Calculated properties

Q: What does r2SCAN give for CrRh6Zn (No. 123)?
A: The total magnetic moment per atom is 0.00 μB/atom.

Q: What does r2SCAN give for TaCoB (Pmmn)?
A: The total magnetic moment per atom is 0.00 μB/atom.

Task: estimate the r2SCAN result for Mg4Rh3 (No. 139).
Answer: total magnetic moment per atom 0.00 μB/atom

Task: estimate the r2SCAN result for MnPd3Cu2 (No. 65).
Answer: total magnetic moment per atom 0.00 μB/atom

Task: estimate the r2SCAN+U+rVV10 result for saltonseaite (K3NaMnCl6).
Answer: total magnetic moment per atom 0.00 μB/atom

Task: estimate the r2SCAN result for ZrNi4Pt (No. 216).
Answer: total magnetic moment per atom 0.22 μB/atom

Q: What does r2SCAN give for Ba6Ga2Bi (Immm)?
A: The total magnetic moment per atom is 0.00 μB/atom.

Q: What does r2SCAN give for Fe15Ni (Pm-3m)?
A: The total magnetic moment per atom is 2.53 μB/atom.

Q: What does r2SCAN give for Ba3MgRhO6 (R-3c)?
A: The total magnetic moment per atom is 0.09 μB/atom.

Q: What does r2SCAN give for Ni4PdCu4 (I4/mmm)?
A: The total magnetic moment per atom is 0.00 μB/atom.

Q: What does r2SCAN+rVV10 give for CaPaBr6 (No. 12)?
A: The total magnetic moment per atom is 0.12 μB/atom.

Q: What does r2SCAN+rVV10 give for C6H18HgMnN4Sb2Se5 (P-1)?
A: The total magnetic moment per atom is 0.00 μB/atom.

Q: What does r2SCAN+U give for PbIn2NpCl8 (P2/m)?
A: The total magnetic moment per atom is 0.00 μB/atom.

Task: estimate the r2SCAN result for TiTa3Cr8 (No. 160).
Answer: total magnetic moment per atom 0.00 μB/atom

Task: estimate the r2SCAN result for CrMnGa (No. 107).
Answer: total magnetic moment per atom 0.00 μB/atom

Task: estimate the r2SCAN+U result for Cs2AgCo3F12 (C2/m).
Answer: total magnetic moment per atom 0.22 μB/atom

Task: estimate the r2SCAN result for VO(SeO4) (No. 15).
Answer: total magnetic moment per atom 0.00 μB/atom

Q: What does r2SCAN give for Li4BiCuO6 (C2)?
A: The total magnetic moment per atom is 0.00 μB/atom.

Task: estimate the r2SCAN+rVV10 result for C24H24Cl2CuN8O10 (P-1).
Answer: total magnetic moment per atom 0.01 μB/atom

Q: What does r2SCAN+U give for CaLa2CoO6 (P-1)?
A: The total magnetic moment per atom is 0.10 μB/atom.

Task: estimate the r2SCAN result for Np2ClF6 (No. 71).
Answer: total magnetic moment per atom 0.78 μB/atom

Q: What does r2SCAN give for Ni4Cu2Zn (C2/m)?
A: The total magnetic moment per atom is 0.20 μB/atom.

Q: What does r2SCAN+U give for Ni3Cr(PO4)4 (No. 6)?
A: The total magnetic moment per atom is 0.25 μB/atom.

Q: What does r2SCAN+U give for Cs2SrV3F12 (No. 12)?
A: The total magnetic moment per atom is 0.39 μB/atom.